methylated a-SiO₂ slab modeling SiOCH, bearing 2.8 Si-CH₃ groups and 1.4 OH groups per nm², H2 adsorbed on a full inhibitor layer of hexafluoroacetylacetone (enol) (bound by Hhfac + OH* → C5HO2F6* + H2O; 0.7 per nm²), 1.45 nm² periodic slab, gas held at 10 Pa
functional: transition-state theory on r²SCAN+rVV10
remark: this method missed its lab check on layers' densities and losses; one patch of a glass that a learned potential made; the slab may have a lower form
log10 θ_eq of the intact molecule at 250 °C, neglecting reactions: -7.4

a-HfO₂ with an OH site density of 6.7 sites/nm², bis(cyclopentadienyl)dimethylhafnium adsorbed on a full inhibitor layer of trimethoxy(propyl)silane (bound by Si(nPr)(OMe)3 + H* → SiC5H13O2* + CH4O; 2.5 per nm²), less one molecule per cell,, 1.19 nm² periodic slab, gas held at 10 Pa
functional: transition-state theory on rev-vdW-DF2//r²SCAN+rVV10
remark: not checked against measurements; one patch of a glass that a learned potential made; with estimated vibrations
log10 θ_eq of the intact molecule at 250 °C, neglecting reactions: -6.0

non-crystalline Si₃N₄ with 4.3 surface NH₂ and 4.3 surface NH per square nanometer, TiBr4 adsorbed, 1.16 nm² periodic slab, gas held at 10 Pa
functional: transition-state theory on HSE06-D3(BJ)//r²SCAN+rVV10
remark: not checked against measurements; includes a surface proton's move; one patch of a glass that a learned potential made; the slab has a lower form
log10 θ_eq of the intact molecule at 250 °C, neglecting reactions: 0.0

a-Al₂O₃ with an OH site density of 7.2 sites/nm², MoCl5 adsorbed on a full inhibitor layer of CF3C2H4SH (bound by CF3C2H4SH + OH* → C3H4SF3* + H2O; 2.7 per nm²), 1.11 nm² periodic slab, gas held at 10 Pa
functional: transition-state theory on optB88-vdW//r²SCAN+rVV10
remark: not checked against measurements; one patch of a glass that a learned potential made; the slab has a lower form; with estimated vibrations
log10 θ_eq of the intact molecule at 400 °C, neglecting reactions: -1.1

TiN (100), bare, MoO2Br2 adsorbed on a full inhibitor layer of bis(dimethylamino)dimethylsilane (bound by SiMe2(NMe2)2 → SiC4H12N* + C2H6N*; 1.1 per nm²), less one molecule per cell,, 1.78 nm² periodic slab, gas held at 10 Pa
functional: transition-state theory on optB88-vdW//r²SCAN+rVV10
remark: not checked against measurements; its electronic state is in doubt; with estimated vibrations
log10 θ_eq of the intact molecule at 400 °C, neglecting reactions: 0.0

pristine Ru(0001), tetrakis(dimethylamido)hafnium adsorbed on a full inhibitor layer of thiophene (bound by thiophene → C4H4S*; 2.5 per nm²), less one molecule per cell,, 1.57 nm² periodic slab, gas held at 10 Pa
functional: transition-state theory on rev-vdW-DF2//r²SCAN+rVV10
remark: not checked against measurements; with estimated vibrations
log10 θ_eq of the intact molecule at 250 °C, neglecting reactions: -7.3

bare Cu(111), dichlorobis(cyclopentadienyl)hafnium adsorbed on a full inhibitor layer of acetic acid (bound by AcOH → C2H3O2* + ½ H2; 6.7 per nm²), less one molecule per cell,, 1.48 nm² cell, gas at 10 Pa
functional: transition-state theory on optB88-vdW//r²SCAN+rVV10
remark: not checked against measurements; the inhibitors move aside, over an unknown barrier; with estimated vibrations
log10 θ_eq of the intact molecule at 250 °C, neglecting reactions: -7.2

pristine W(110), HfI4 adsorbed on a full inhibitor layer of butylphosphonic acid (bound by BuPO3H2 → PC4H10O3* + ½ H2; 5.4 per nm²), 1.48 nm² periodic slab, gas held at 10 Pa
functional: transition-state theory on r²SCAN+rVV10
remark: not checked against measurements; with estimated vibrations
log10 θ_eq of the intact molecule at 250 °C, neglecting reactions: -9.0